Simulation summary

hexagonal NiSe (P63/mmc) | LDA | mean density of states in a window of roughly ±0.2 eV centred on EF: 0.570 states/eV per atom | average Fermi velocity: 4.429 10⁵ m/s
orthorhombic VTa7 (Pmmm, orthorhombic), +0.8% biaxial strain in the (100) plane | PBEsol | cell volume per atom: 17.3 A^3/atom